Calculated properties

In5Al2As5P2 (No. 160) by DFT-PBEsol (remark: doubtful: the gap is so narrow that the bands may be inverted) → effective mass of electrons 0.03 m_e